Calculated properties

r2SCAN gives tetragonal Ta₄Nb₄Rh [I4/mmm, tetragonal] a width of hyperbolic range of 0.00 eV and a mean interband ε2 from 800 to 2500 nm of 54.
r2SCAN gives Mg6Zn2Al [Immm] a width of hyperbolic range of 0.00 eV and a mean interband ε2 from 800 to 2500 nm of 76.
r²SCAN+rVV10 gives hexagonal LaAlBi₂ [P6/mmm, hexagonal] a width of hyperbolic range of 0.00 eV and a mean interband ε2 from 800 to 2500 nm of 37.
r2SCAN predicts that VMoNi2 [P4/mmm] has a width of hyperbolic range of 0.00 eV and a mean interband ε2 from 800 to 2500 nm of 55.
r2SCAN gives YMgRh [P-62m] a width of hyperbolic range of 0.00 eV and a mean interband ε2 from 800 to 2500 nm of 42.
r2SCAN gives Pd2As [Amm2] a width of hyperbolic range of 0.00 eV and a mean interband ε2 from 800 to 2500 nm of 28.
r2SCAN gives rhombohedral La₃MgRh₈ [R3m, rhombohedral] a width of hyperbolic range of 0.00 eV and a mean interband ε2 from 800 to 2500 nm of 56.
r2SCAN gives tetragonal HfRh₃Al₂ [P4/mmm, tetragonal] a width of hyperbolic range of 0.00 eV and a mean interband ε2 from 800 to 2500 nm of 22.
r2SCAN gives hexagonal Pu₅Pt₃ [P6₃/mcm, hexagonal] a width of hyperbolic range of 0.00 eV and a mean interband ε2 from 800 to 2500 nm of 51.
r2SCAN gives hexagonal SrPd₃Tl₂ [P6/mmm, hexagonal] a width of hyperbolic range of 0.00 eV and a mean interband ε2 from 800 to 2500 nm of 26.
r2SCAN gives rhombohedral Ca₂AgZn₁₆ [R3m, rhombohedral] a width of hyperbolic range of 0.00 eV and a mean interband ε2 from 800 to 2500 nm of 57.
r2SCAN gives hexagonal Ti₄PN₂S [P6̄m2, hexagonal] a width of hyperbolic range of 0.00 eV and a mean interband ε2 from 800 to 2500 nm of 34.
r2SCAN gives orthorhombic Re₃Ge₇ [Cmcm, orthorhombic] a width of hyperbolic range of 0.03 eV and a mean interband ε2 from 800 to 2500 nm of 6.4.
r2SCAN gives orthorhombic Mg₄Sn₃ [Immm, orthorhombic] a width of hyperbolic range of 0.00 eV and a mean interband ε2 from 800 to 2500 nm of 42.
r2SCAN predicts that Ta2VPt [P42/mmc] has a width of hyperbolic range of 0.00 eV and a mean interband ε2 from 800 to 2500 nm of 60.
r2SCAN predicts that tetragonal Ni₅GaP [P4/mmm, tetragonal] has a width of hyperbolic range of 0.00 eV and a mean interband ε2 from 800 to 2500 nm of 57.
r2SCAN predicts that Mg5Cu6Zn [Immm] has a width of hyperbolic range of 0.00 eV and a mean interband ε2 from 800 to 2500 nm of 27.
r2SCAN predicts that Pd3In2 [P63/mmc] has a width of hyperbolic range of 0.00 eV and a mean interband ε2 from 800 to 2500 nm of 49.
r2SCAN predicts that Cu5Al2Si [Pbam] has a width of hyperbolic range of 0.00 eV and a mean interband ε2 from 800 to 2500 nm of 45.
r2SCAN gives InGa2Al [P4/mmm] a width of hyperbolic range of 0.00 eV and a mean interband ε2 from 800 to 2500 nm of 99.
r2SCAN predicts that monoclinic PdCu₄Ge [C2/m, monoclinic] has a width of hyperbolic range of 0.00 eV and a mean interband ε2 from 800 to 2500 nm of 40.
r2SCAN predicts that orthorhombic NbVW₂ [Immm, orthorhombic] has a width of hyperbolic range of 0.00 eV and a mean interband ε2 from 800 to 2500 nm of 33.
r2SCAN predicts that tetragonal Pd₆SnTe₂ [I4mm, tetragonal] has a width of hyperbolic range of 0.00 eV and a mean interband ε2 from 800 to 2500 nm of 46.
r2SCAN gives rhombohedral FeCo₆ [R3̄m, rhombohedral] a width of hyperbolic range of 0.00 eV and a mean interband ε2 from 800 to 2500 nm of 16.